First-principles data

When Cd₆S₅Te (space group #156) is calculated with HSE06, the calculated smallest direct gap is 0.705 eV.